Simulation summary

Formula, Space group, System, Functional, Remark, Result
solid Ru(cod)(acac)2, -, "molecular crystal, space group P21/c, 4 formula units per primitive cell", rev-vdW-DF2, -, density ρ 1.563 g/cm^3; lattice parameter along the unique axis 15.951 Å
5-layer stack of WSe2 in AbA BaB AcA CaC AcA stacking, -, "sites lettered from the bottom, anions in capitals", r2SCAN+rVV10, not checked against measurements, average electrostatic potential at the atoms of layer 2 relative to those of layer 1 (layers numbered from the bottom) 6.7 mV; charge transfer (CT) in electrons from lower layer 1 to upper layer 2 -0.11 ×10¹² cm⁻²; average electrostatic potential at the atoms of layer 3 relative to those of layer 2 (layers numbered from the bottom) -47.1 mV; charge transfer (CT) in electrons from lower layer 2 to upper layer 3 1.44 ×10¹² cm⁻²; average electrostatic potential at the atoms of layer 4 relative to those of layer 3 (layers numbered from the bottom) -1.0 mV; charge transfer (CT) in electrons from lower layer 3 to upper layer 4 -0.02 ×10¹² cm⁻²
elementary step CH₂NCH₂* + O* → CH₂NCH* + OH* on Cu(111), -, -, harmonic transition-state theory on r2SCAN+rVV10//rev-vdW-DF2, the same calculation in rev-vdW-DF2 missed its lab check on barriers, "common logarithm of the rate constant of the forward reaction in s⁻¹ per site, at 200 °C and unit coverages 3.7; common logarithm of the rate constant of the forward reaction in s⁻¹ per site, at 300 °C and unit coverages 5.3; common logarithm of the rate constant of the forward reaction in s⁻¹ per site, at 400 °C and unit coverages 6.5; log10(k_rev/s⁻¹) at 300 °C, per site at unit coverages 5.5"
sulfur at the coincidence-lattice interface of rhodium (111) with the aluminum-terminated (0001) face of α-phase Al₂O₃, -, "most stable site, one solute atom per 0.75 nm², matched at 3:1 surface cells, rotated by 30°, Al2O3 strained by -2.2% and -2.2%", DFT (r2SCAN), "an idealized interface, with no sites tried inside the Al2O3; the host has moments that may be an artifact", closest S-Rh separation at the solute atom 2.31 Å; closest S-O separation at the solute atom 2.83 Å; closest S-Al separation at the solute atom 2.94 Å; net atomic charge of the S solute (Bader) -0.37 e; Voronoi cell volume of the S solute 13.4 Å^3
"calcium- and hafnium-codoped wurtzite AlN, with 16.7% and 16.7% of cation sites occupied, respectively", -, "stress-free, one quasi-random Al32Ca8Hf8N48 cell, uniform polarization reversal through the layered hexagonal structure", DFT (r2SCAN), the same calculation in r2SCAN+rVV10 missed its lab check; real films switch at far lower fields, "intrinsic coercive field for forward switching, from the steepest slope of the energy path 21.6 MV/cm; homogeneous-switching coercive field from the path's steepest slope, backward 20.4 MV/cm"
Si(001)-2×1 without spectator adsorbates, -, "band of the Ge-H stretch of GeH bonded to three Si (one mode per cell) at the reacting site before the step H* + H* → H2(g) (at neighbouring atoms of two dimers in one row (Si-H and Ge-H)), 2.4 nm² cell", DFT (PBEsol), -, d_avg of the bonds involved in the stretching mode 1.544 Å
LaOs₂Si₂, I4/mmm, r2SCAN structure, r2SCAN + SOC + Boltzmann transport with a constant mean free path, not checked against measurements, "Δρ_⊥/ρ_0 (orbital, averaged over three axes, Bλ = 100 T·nm) 0.45 %; Δρ_⊥/ρ_0 (orbital, averaged over three axes, Bλ = 1000 T·nm) 18 %; orbital LMR at B × MFP = 100 T nm (mean of three axes) 0.091 %; orbital LMR at B × MFP = 1000 T nm (mean of three axes) 2.3 %"
unsupported (101) nanosheet comprising 6 cationic layers of t-ZrO₂ (P42/nmc), -, "indexed on a 3.6 × 3.6 × 5.2 Å cell, bare, doped with 1 Al for Zr and 1 interstitial H per 45 Å² cell, dopants in the middle layers", r2SCAN+rVV10, not checked against measurements; the doped film is only metastable, avg. effective CN of Al 4.6; mean Al bond distance 1.863 Å; mean QTAIM charge of Al 2.50 e; min. Al–H dist. 2.08 Å; mean per-bond change in bond vector at large distances from the dopants 0.08 Å